Computed values

| crystal | case | functional | remark | wall energy [mJ/m²] | coherent wall-motion barrier per step with O passing through the cation plane [mJ/m²] |
|---|---|---|---|---|---|
| 180° ferroelectric domain wall parallel to (010) in the polar orthorhombic (Pca2_1) phase of HfO$_2$ | with the tetragonal pattern reversed and the polar layers in register, which is locally Pbca, strained across the polar axis by 0% along a and -3% along b | DFT-r2SCAN | not checked against measurements; a lower form on the path isn't counted | -67.3 | 192.0 |